Simulation summary

compound	symmetry	case	theory	remark	result
monoclinic HfO2	P21/c, monoclinic	La–N defect pair (La_Hf–N_O), charge -1, spin 1/2, on the O site with 4 Hf at a mean 2.20 Å, about C1 symmetry, nucleus: N with 3 Hf at 2.17 to 2.24 Å and 1 La at 2.42 Å, part of the defect and with the most spin	DD-PBE0 on HSE06 geometries	this charge is never the stable one	isotropic ¹⁴N hyperfine coupling a 18.7 MHz; axial ¹⁴N hyperfine coupling b (A∥ = a + 2b) 36.6 MHz; quadrupole coupling eQVzz/h of ¹⁴N 5.72 MHz; net spin on the atom (in its Voronoi cell) 0.804 electrons
4H-SiC	-	B–Mg defect pair (B_Si–Mg_Si), Si_k–Si_k site pair, M(q = -2) = 1 μ_B, M(q = -3) = 0 μ_B, with the q = -3 state metastable	HISS	the pair isn't bound at some charges; such values missed their lab check	vertical emission energy if radiative (electron capture at charge -2) 0.71 eV; vertical photoionization energy (electron release from charge -3) 1.70 eV; vertical emission energy if radiative (hole capture at charge -3) 1.98 eV; vertical photoionization energy (hole release from charge -2) 2.97 eV
rhombohedral AlLaO3	R-3c, rhombohedral	Hf–H defect pair (Hf_Al–H_i), charge 0, C1 symmetry, local vibrational mode: the highest of 3 found about its light atoms, mainly a stretch of Hf-H	DFT-r2SCAN	-	share of the mode's kinetic energy (on the defect's H) 0.98; angle of the motion from the c axis (for the defect's H) 33 degrees
cubic Sc2O3	Ia-3, cubic	substitutional Mg on the Sc site, Sc site with 6 O ligands, mean bond length 2.12 Å, net spin moment 1 μB when the charge is 0 and 0 μB when it is -1, metastable geometry at charge -1	HISS	the same atoms are lower as another defect; the carrier changes its orbital on the way; such barriers missed their lab check, and real ones can be far lower	Marcus capture barrier (hole capture at charge -1) 0.00 eV
6-layer stack of BN in Ab Bc Ca Bc Ab Bc stacking	-	atomic planes listed from the bottom, A/B/C for anions and a/b/c for cations	rev-vdW-DF2	not checked against measurements	spacing between the facing atomic planes of layers 1 and 2 (from the bottom) 3.272 Å; spacing between the facing atomic planes of layers 2 and 3 (from the bottom) 3.261 Å; spacing between the facing atomic planes of layers 3 and 4 (from the bottom) 3.260 Å; spacing between the facing atomic planes of layers 4 and 5 (from the bottom) 3.258 Å; spacing between the facing atomic planes of layers 5 and 6 (from the bottom) 3.269 Å
β-Si3N4(0001) surface terminated with 6.0 NH2 and 6.0 NH per nm²	-	band of the rock of NH2 bonded to Si (3 modes per cell) at the reacting site after the step N-H* + SiMe3(NMe2) → N-SiMe2(NMe2)* + CH4, 1.5 nm² surface cell	rev-vdW-DF2	such values missed their lab check in r2SCAN+rVV10; the product may have lower forms	harmonic wavenumber (intensity-weighted mean) 880 cm-1
gaseous VO(OMe)3	-	name: trimethoxooxovanadium	binary-encounter-Bethe (BEB) theory on G0W0 levels//ωB97X-D3(BJ)	not checked against measurements	total electron-impact ionization cross section at 100 eV 19.5 Å²; total electron-impact ionization cross section at 200 eV 16.3 Å²; total electron-impact ionization cross section at 500 eV 10.0 Å²; total electron-impact ionization cross section at 1000 eV 6.18 Å²
zinc-blende SiGe	F-43m, cubic	B–P defect pair (B_Ge–P_Ge), an ordered alloy, charge 0, Cs symmetry, local vibrational mode: the 2nd highest of 10	DFT-r2SCAN	-	harmonic wavenumber 594 cm-1; harmonic wavenumber (64-site cell, one k-point) 602 cm-1; harmonic wavenumber (¹⁰B in place of ¹¹B at the defect's B) 618 cm-1
amorphous Ga-Zn oxide (Ga:Zn = 1:1)	-	O atom (of a hydroxyl; neighbours Ga at 1.90 Å (which has 5 O), Zn at 2.02 Å (4 O); H at 0.973 Å; 0.97 Å from the defect) at interstitial H (charge +1; as a hydroxyl; nearest metals Ga at 2.4 Å, Ga at 2.4 Å, Zn at 2.5 Å, Zn at 2.6 Å and Zn at 2.9 Å), 1 eV broadening, energy scale calibrated to ZnO's measured peak	LAK with a full core hole on r2SCAN geometries	not checked against measurements; a learned potential made the glass	peak cross-section of the O K-edge absorption (1st of 2 peaks) 1.18 Mb; peak cross-section of the O K-edge absorption (2nd of 2 peaks) 0.94 Mb
adlayer of Cp on Si/Ti-terminated C54-TiSi2(131) (axes a < b < c)	-	supercell area of 1.84 nm²	rev-vdW-DF2	-	work function (0.5 per nm²) 4.28 eV; mean Bader charge per adsorbate (0.5 per nm²) -0.47 e; work function (1.1 per nm²) 4.22 eV; mean Bader charge per adsorbate (1.1 per nm²) -0.49 e; work function (1.6 per nm²) 4.18 eV; mean Bader charge per adsorbate (1.6 per nm²) -0.49 e
reaction Rh(C2H4)2(acac)* → Rh(CH3C(O)CHC(CH2)O)(C2H4)2* + H* on Rh(211) precovered with 7.3 CO per nm²	-	1.78 nm² cell, acac: acetylacetonate	harmonic transition-state theory on optB88-vdW//rev-vdW-DF2	the same calculation in rev-vdW-DF2 missed its lab check on clean surfaces' barriers; may be too fast, as any rise to the separated fragments isn't counted	log10 of the forward rate constant in s⁻¹ (200 °C) 4.5; log10 of the forward rate constant in s⁻¹ (300 °C) 5.8; log10 of the forward rate constant in s⁻¹ (400 °C) 6.7; log10 of the reaction probability per collision from the gas (300 °C, if the layer doesn't block it) 0.0
RuO2	P42/mnm, tetragonal	B bound to the Ru vacancy, B coordination: 3 O, incl. E_f(V_Ru) vs. elemental Ru, B source: B2H6, H2 released	DFT-r2SCAN	not checked against measurements; run without spin, though r2SCAN would give the crystal moments	solution energy (without zero-point energy) -1.00 eV; solution energy (with zero-point energy) -1.28 eV
GaF3(01-12) at its fivefold site	-	reaction Ga* + en(g) → Ga(en)* (en = ethylenediamine) at a top Ga atom (originally bonded to 5 F), 2.01 nm² cell	r2SCAN+rVV10	not checked against measurements	reaction energy of the ligand's uptake -3.52 eV
CoSi2	Fm-3m, cubic	random distribution of Ir on the Co sublattice, 9% of Co sites, equivalent to 2.9 per 100 total lattice sites, no thermal vibrations, isotropic average	r2SCAN + Kubo-Greenwood on PBEsol geometries	the extrapolation to zero broadening is over 20% unsure	residual resistivity 7.3 μΩ cm; residual resistivity per defect concentration 2.5 μΩ cm per % of sites
fluorinated m-HfO2(-111) with 18.3 F/nm²	-	reaction Hf(NH2)3* + F* + NH3(g) → Hf(NH2)4* + HF(g) at a top Hf atom (originally bonded to 6 F; already out on the surface, 6.3 Å from its lattice site), reconstructed surface, 1.31 nm² cell	r2SCAN+rVV10	not checked against measurements; the surface has many rebuilt forms, and lower ones may exist; the surface is metastable, as it has a lower form	reaction energy of the ligand's uptake 1.05 eV
substitutional S–V_Ru pair diffusion along the Σ3 (112)[1-10] symmetric tilt grain boundary in CsCl-type RuAl	-	-	DFT-r2SCAN	not checked against measurements; the defect's lowest form includes an antisite, and might come apart	segregation energy from the same defect in bulk RuAl (negative if bound) -0.67 eV
Mo(HBr)NBr3* → MoNBr3* + HBr* on the Mo/N-terminated β-Mo2N(001) surface	-	-	harmonic transition-state theory on RPBE//rev-vdW-DF2	the program warned about an electronic state; no saddle was found on the path	log10 of the forward rate constant in s⁻¹ (200 °C) 13.0; log10 of the forward rate constant in s⁻¹ (300 °C) 13.1; log10 of the forward rate constant in s⁻¹ (400 °C) 13.1; log10 of the backward rate constant in s⁻¹ (300 °C, per site at unit coverages) 12.7
Si	Fd-3m	cleavage through a sheet of interstitial Fe in the (111) plane, 1.95 Fe per nm² or 1 per 4 primitive cells of the plane, neutral cell, cut between atomic planes 2.36 Å apart, with Fe on the relaxed surface after cleaving	DFT-r2SCAN	-	Bader charge of Fe 0.50 e; shortest Fe-Si distance 2.381 Å; height of Fe above the outermost host atom 0.91 Å; magnetic moment of Fe 3.23 μB
gas-phase ligand exchange Ni(EtCp)2 + Al(CH3)3 → Ni(EtCp)(CH3) + Al(EtCp)(CH3)2	-	-	ωB97M-V//ωB97X-D3(BJ)	not checked against measurements	reaction enthalpy at 298 K 106.9 kJ/mol; Gibbs energy of reaction at 100 °C and 1 bar 99.7 kJ/mol; Gibbs energy of reaction at 200 °C and 1 bar 97.3 kJ/mol; Gibbs energy of reaction at 300 °C and 1 bar 94.9 kJ/mol; Gibbs energy of reaction at 400 °C and 1 bar 92.5 kJ/mol
regular Si-Si bond with added H and OH near the interface of SiO2 on Si0.5Ge0.5(001) strained to Si	-	Si0.5Ge0.5 side of interface 1, d = 1.6 Å	DFT-HSE06	one site in one model; a lower structure may be missing; its rebonding leaves an atom further out short of a bond; its depth differs with its charge; not checked against measurements	binding energy (positive if bound) relative to a free H atom and a free OH radical (charge +1 before and after) 6.06 eV
the gas-phase ligand exchange Cu(dmap)2 + SiH2Cl2 → CuH(dmap) + SiHCl2OCH(CH2N(CH3)2)(CH3)	-	dmap: 1-dimethylamino-2-propoxide	PBE0-D3(BJ)//ωB97X-D3(BJ)	not checked against measurements	reaction enthalpy at 298 K 14.3 kJ/mol
zinc-blende GaAs	F-43m	S on As's site next to interstitial H, in its lowest form at each charge	DFT-HSE06	the pair may not be bound	lowest principal value of the elastic dipole (positive if it expands the crystal) (charge +2, Fermi level at the valence band top) 3.9 eV; middle principal value of the elastic dipole (positive if it expands the crystal) (charge +2, Fermi level at the valence band top) 4.4 eV; highest principal value of the elastic dipole (positive if it expands the crystal) (charge +2, Fermi level at the valence band top) 8.5 eV
amorphous indium gallium oxide with an atomic In:Ga ratio of 1:5	-	Ga atom (bonded to 4 O; 3.76 Å from the defect) at an O vacancy holding one H (charge +1; as H on metal; the missing O was bonded to 1 In and 2 Ga; nearest metals Ga at 1.7 Å, Ga at 1.8 Å, In at 2.6 Å, Ga at 3.3 Å and In at 3.7 Å)	LAK on r2SCAN geometries	such values missed their lab check; a learned potential made the glass	quadrupole coupling C_Q of ⁷¹Ga 15.9 MHz
aqueous conversion of [WO(H3SiO4)(OH)2(H2O)2] (distorted octahedral, doublet, ligand bound by 1 O, protonated at O ×3) to [WO(H3SiO4)(OH)2(H2O)] (trigonal bipyramidal, doublet, ligand bound by 1 O, protonated at O ×3)	-	balanced by liquid water; ligand, in any protonation state: silicate	r2SCAN-D4/SMD//B3LYP-D4 with no outer waters	not checked against measurements	standard Gibbs energy change at 25 °C -6.7 kJ/mol
α-cristobalite SiO2(101) surface with 4.9 single silanol groups/nm²	-	reaction O-AlMe(OiPr)* + H2 → O-AlH(OiPr)* + CH4 (co-reactant's ligand exchange; following O-H* + AlMe2(OiPr) → O-AlMe(OiPr)* + CH4; the grafted Al is bonded to one O and one OH of the surface), cell area 1.63 nm²	RPBE//r2SCAN+rVV10	not checked against measurements	adsorption energy before reaction (negative if bound) 0.05 eV; reaction energy (from the separated reactants to the separated products) -0.31 eV; reaction energy (from the separated reactants to the adsorbed products, before desorption) -0.20 eV; desorption energy of the gaseous product -0.11 eV
alpha-Al2O3	R-3c	Mo on Al's site, net spin 0 μB at charge -3 and 1 μB at charge -4, in a metastable form at charge -3	HISS + one-dimensional multiphonon theory with HSE06 coupling	a lower electronic state was found; an unsure charge correction; the repulsion is overstated; depends on where the coupling is taken; such values missed their lab check badly, and real capture can be far faster	direct multiphonon capture cross-section at 300 K (electron capture at charge -3) 2.9e-23 cm²
wurtzite GaN	P63mc	K on Ga's site, net spin 1 μB at charge +1 and 2 μB at charge 0	HISS	the spin is unsure; may be a broken-symmetry spin state; the carrier's state changes on the way, so the curve is extrapolated; from an extrapolated curve; such barriers missed their lab check, and real ones can be far lower	classical capture barrier from the configuration-coordinate curves (electron capture at charge +1) 1.44 eV
amorphous indium gallium oxide with an atomic In:Ga ratio of 1:1	-	O atom (bonded to 1 In and 2 Ga; 3.63 Å from the defect) at an O vacancy holding one H (charge -1; as H on metal; the missing O was bonded to 1 In and 2 Ga; nearest metals Ga at 1.7 Å, In at 2.0 Å, Ga at 3.0 Å, Ga at 3.5 Å and Ga at 3.5 Å)	DFT-r2SCAN	such values missed their lab check; a learned potential made the glass; it may ionize in a larger cell; metals trap two of the electrons, and in HSE06 such forms are almost never as stable as charge +1; includes a lasting rearrangement of the glass	quadrupole coupling C_Q of ¹⁷O 4.44 MHz; field-gradient asymmetry η 0.81
gas-phase dissociative ionization e⁻ + Sn(iPr)(NMe2) → Sn(iPr) + NMe2⁺ (rearranged) + 2 e⁻	-	-	r2SCAN-D4//ωB97X-D3(BJ)	not checked against measurements	thermochemical threshold energy at 0 K 8.57 eV
non-crystalline In–Ga–Zn oxide with [In]:[Ga]:[Zn] = 1:3:2	-	O atom (bonded to 2 Ga and 1 Zn at 1.81 to 1.93 Å), non-defective cell, melt-quench realization 6	LAK on r2SCAN geometries	such values missed their lab check; a learned potential made the glass	quadrupole coupling C_Q of ¹⁷O 4.61 MHz
bimolecular gas-phase exchange TiBr4 + GeH4 → TiHBr3 + GeH3Br	-	-	PW6B95-D3(BJ)//ωB97X-D3(BJ)	not checked against measurements	reaction enthalpy at 298 K 103.6 kJ/mol
C adsorbed on Mo(111)	-	C at 1.9 at./nm², strongest binding site	rev-vdW-DF2	-	largest displacement of a host atom 0.24 Å; strain energy of the host lattice 0.53 eV